Re2WMoO12 (P4mm) (+1.6% biaxial strain in the (001) plane, other dimensions held) was studied in DFT (PBEsol) (remark: doubtful: the cell's symmetry or starting geometry may have kept it from a lower structure), where its strain energy per atom equals 13.07 meV per atom and its mean in-plane stress (negative in compression) equals 8.817 GPa.